[GAM] BaVF6 in R-3m, #166: calculated band gap = 0.00 eV
[PET-OMat-S (machine-learned potential)] CsCdCoH6 in P312, #149, P = 3 GPa: volume = 12.8 Å³ per atom